Formula; Space group; System; Theory; Result
orthorhombic BaEu2Mn2O7; Cmcm; -; r2SCAN+U; "mean atoms-in-molecules (AIM) basin volume for Ba 20.2 Å3; mean atoms-in-molecules (AIM) basin volume for Eu 15.8 Å3; mean atoms-in-molecules (AIM) basin volume for Mn 7.2 Å3; mean atoms-in-molecules (AIM) basin volume for O 12.3 Å3"
Ba2B5O9(OH); P21/c; -; r2SCAN; "n-type DOS effective mass 0.74 m0; CB effective density of states at room temperature 1.6e+19 cm⁻³; E_CB2 − E_CB1 0.29 eV; hole mass 19 m0; effective hole mass for density of states calculations 16 m0; effective density of states for holes at room temperature 1.6e+21 cm⁻³"
Pt7InSn2Bi2; I4/mmm; -; r2SCAN; "ε_2 at 0.5 eV excluding the intraband (Drude) term 92; ε_2 at 0.75 eV excluding the intraband (Drude) term 41; ε_2 at 1 eV excluding the intraband (Drude) term 33; ε_2 at 1.25 eV excluding the intraband (Drude) term 27; ε_2 at 1.5 eV excluding the intraband (Drude) term 28; ε_2 at 2 eV excluding the intraband (Drude) term 25"
K3CeCr2O8; Cm; -; r2SCAN+U; "effective mass of holes in the b direction 3.0 m0; a-axis hole mass m_h,a 17 m0"
monoclinic K2Cu2MgCl6; C2/m; -; r2SCAN+rVV10; effective mass of electrons 0.53 m0
monoclinic ZnGa2TeO6; C2/c; -; r2SCAN shifted to the HSE06 gap; "refractive index extrapolated to infinite wavelength 2.03; high-frequency dielectric constant ε_∞ 4.13; refractive index at 589 nm 2.09; Δn(λ → ∞) 0.101; double refraction for 589 nm light 0.112; Abbe number V_d 26"
monoclinic Hf2CoIrSb2; Pm; 193Ir nuclear gamma resonance (NGR) spectrum; r2SCAN; ⟨δ⟩ relative to Ir metal 0.52 mm/s
trigonal RbMnRhCl6; P312; -; r2SCAN+U+rVV10; "effective density of states for holes at room temperature 8.1e+20 cm⁻³; energy offset ΔE to the next same-spin valence band 0.00 eV; magnitude of the VBM offset between spin channels 0.17 eV"
monoclinic Zr3Ni7P4; C2/m; -; r2SCAN; avg. Im ε_inter for λ from 800 to 2500 nm 32
tetragonal VRh2Pt; P4/mmm; -; r2SCAN; "unscreened Drude plasma energy 5.09 eV; smallest principal Drude plasma energy ħω_p 4.99 eV; lowest bulk plasmon energy 22.40 eV; −ε′/ε″ (633 nm) 0.25; solar absorptance of an opaque sample 29 %; daylight transmittance of a 10 nm film 8 %"
cubic Ra2MnCmO6; Fm-3m; -; r2SCAN+U; theoretical band gap 0.00 eV
orthorhombic Rh5Sn3; Pbam; -; r2SCAN; "reflectivity at 450 nm 53 %; reflectivity at 550 nm 59 %; reflectivity at 633 nm 62 %; reflectivity at 650 nm 63 %"